DFT results

formula, space group, system, theory, remark, electron affinity [eV]
ScGe2SbSe5, "P3m1, no. 156", "two-dimensional structure, 1 layer", rev-vdW-DF2, doubtful, 4.34
Li2O (111) surface, "Fm-3m, no. 225", 5.3 Å film, PBE+D3, -, 0.96